[DFT-PBEsol] kesterite Cu2ZnSnSe4 (space group I-4), -1% uniaxial strain along [100]: energy relative to the unstrained cell = 0.308 meV/atom, uniaxial stress, positive in tension = -0.408 GPa
[SevenNet-0 (machine-learned potential)] M-gadolinium niobate, +2% biaxial strain in the (001) plane: energy relative to the unstrained cell = 3.500 meV/atom, mean in-plane stress, positive in tension = 1.728 GPa
[DFT (r2SCAN)] hexagonal AgCuBa2Sb2 (space group No. 187), +2% uniaxial strain along [11-20], other dimensions held: energy relative to the unstrained cell = 3.497 meV/atom, uniaxial stress, positive in tension = 1.892 GPa
[DFT (LDA)] trigonal RuTiBr6 (space group No. 162), +1% biaxial strain in the (0001) plane: energy relative to the unstrained cell = 0.195 meV/atom, mean in-plane stress, positive in tension = 0.341 GPa
[PET-MAD-S 1.6+D3(BJ) (machine-learned potential)] SeS (space group P1), +3% biaxial strain in the (001) plane: energy relative to the unstrained cell = 1.798 meV/atom, mean in-plane stress, positive in tension = 0.330 GPa
[PET-MAD-S 1.6 (machine-learned potential)] Sr2Zn3Ga4Si (space group P-4m2), -1.6% biaxial strain in the (001) plane: energy relative to the unstrained cell = 2.767 meV/atom, mean in-plane stress, positive in tension = -1.440 GPa
[PET-OMat-S (machine-learned potential)] orthorhombic tridymite (silica) (space group No. 20), +3.6% shear strain between [001] and [100]: energy relative to the unstrained cell = 1.453 meV/atom, shear stress = 0.792 GPa
[rev-vdW-DF2] trigonal Ga3In5Se8 (space group No. 156), +2% uniaxial strain along [11-20]: energy relative to the unstrained cell = 1.991 meV/atom, uniaxial stress, positive in tension = 1.139 GPa
[DFT-PBEsol] orthorhombic AlIn3ScN5 (space group No. 44), +3% biaxial strain in the (001) plane, other dimensions held: energy relative to the unstrained cell = 24.04 meV/atom, mean in-plane stress, positive in tension = 8.548 GPa
[vdW-DF-cx] orthorhombic aluminum niobate (space group No. 18), +1% biaxial strain in the (100) plane: energy relative to the unstrained cell = 2.167 meV/atom, mean in-plane stress, positive in tension = 3.308 GPa
[BEEF-vdW] rhombohedral SnSi7C2Ge6 (space group No. 160), +0.8% biaxial strain in the (0001) plane: energy relative to the unstrained cell = 1.422 meV/atom, mean in-plane stress, positive in tension = 1.481 GPa
[DFT (r2SCAN)] Ag2Cu2Al (space group Imm2), -3% uniaxial strain along [100] (remark: doubtful): energy relative to the unstrained cell = 2.063 meV/atom
[PET-OMat-S (machine-learned potential)] orthorhombic SiCoGe (space group No. 62), -1% uniaxial strain along [010]: energy relative to the unstrained cell = 0.490 meV/atom, uniaxial stress, positive in tension = -1.086 GPa
[CHGNet 0.3.0 (machine-learned potential)] tetragonal Pt3Nb (space group No. 139), -1.2% biaxial strain in the (001) plane: energy relative to the unstrained cell = 0.993 meV/atom, mean in-plane stress, positive in tension = -0.884 GPa
[CHGNet 0.3.0 (machine-learned potential)] monoclinic W4BC (space group No. 13), -0.75% biaxial strain in the (100) plane: energy relative to the unstrained cell = 0.716 meV/atom, mean in-plane stress, positive in tension = -1.136 GPa
[SevenNet-0 (machine-learned potential)] tetragonal Al2Ga3P2Sb3 (space group No. 119), +4.5% shear strain between [110] and [001]: energy relative to the unstrained cell = 3.474 meV/atom, shear stress = 0.987 GPa
[r2SCAN+D3(BJ)] trigonal Sn3TiSSe7 (space group No. 156), -1.5% biaxial strain in the (0001) plane: energy relative to the unstrained cell = 5.113 meV/atom, mean in-plane stress, positive in tension = -2.254 GPa
[PET-MAD-S 1.6 (machine-learned potential)] Sn3Pb3C4Ge2 (space group Pmm2), -3% uniaxial strain along [100]: energy relative to the unstrained cell = 6.003 meV/atom, uniaxial stress, positive in tension = -2.961 GPa
[DFT-PBEsol] orthorhombic WRh2MnO8 (space group No. 65), -3.6% biaxial strain in the (100) plane, other dimensions held (remark: doubtful): energy relative to the unstrained cell = 62.16 meV/atom, mean in-plane stress, positive in tension = -28.62 GPa
[DFT-PBEsol] monoclinic InHgAs (space group No. 12), +2.4% uniaxial strain along [001], other dimensions held (remark: doubtful): energy relative to the unstrained cell = 3.720 meV/atom
[PET-MAD-S 1.6 (machine-learned potential)] tetragonal Pd4MgSr2Sb3 (space group No. 115), +1.2% biaxial strain in the (100) plane: energy relative to the unstrained cell = 2.710 meV/atom, mean in-plane stress, positive in tension = 1.573 GPa
[MACE-MPA-0 (machine-learned potential)] monoclinic Ni5Pd4PtFe2 (space group No. 6), +0.75% biaxial strain in the (001) plane: energy relative to the unstrained cell = 1.347 meV/atom, mean in-plane stress, positive in tension = 2.171 GPa
[DFT (r2SCAN)] Cs3Na6SbAs2O12 (space group I222), +4.5% shear strain between [010] and [001]: energy relative to the unstrained cell = 1.726 meV/atom, shear stress = 0.712 GPa
[Stillinger-Weber (force field)] Cd3Zn5Se4Te4 (space group R3m), -2.25% uniaxial strain along [0001]: energy relative to the unstrained cell = 3.277 meV/atom, uniaxial stress, positive in tension = -1.695 GPa
[DFT-PBEsol] V4CrCo3 (space group P4/mmm), -2% biaxial strain in the (001) plane (remark: doubtful): energy relative to the unstrained cell = 9.323 meV/atom
[DFT (r2SCAN)] hexagonal WSi2 (space group P6222), -1.6% uniaxial strain along [1-100]: energy relative to the unstrained cell = 4.676 meV/atom, uniaxial stress, positive in tension = -7.116 GPa
[CHGNet 0.3.0 (machine-learned potential)] Ti2PtCuAl2 (space group P-6m2), -2.4% uniaxial strain along [1-100], other dimensions held: energy relative to the unstrained cell = 5.027 meV/atom, uniaxial stress, positive in tension = -4.686 GPa
[PET-OMat-S (machine-learned potential)] hexagonal GaNiTa (space group No. 189), +2% biaxial strain in the (0001) plane: energy relative to the unstrained cell = 3.524 meV/atom, mean in-plane stress, positive in tension = 1.653 GPa
[Stillinger-Weber (force field)] rhombohedral Zn3HgS2Se2 (space group No. 160), +1% biaxial strain in the (0001) plane: energy relative to the unstrained cell = 1.547 meV/atom, mean in-plane stress, positive in tension = 1.115 GPa
[MACE-MPA-0 (machine-learned potential)] epsilon1-copper germanide, +0.8% uniaxial strain along [010]: energy relative to the unstrained cell = 0.265 meV/atom, uniaxial stress, positive in tension = 0.812 GPa
[DFT-PBEsol] Cd2Hg2STe3 (space group P3m1), +0.5% biaxial strain in the (0001) plane: energy relative to the unstrained cell = 0.367 meV/atom, mean in-plane stress, positive in tension = 0.366 GPa
[SevenNet-l3i5 (machine-learned potential)] hexagonal palladium monotelluride, +2.25% shear strain between [1-100] and [0001]: energy relative to the unstrained cell = 0.539 meV/atom, shear stress = 0.347 GPa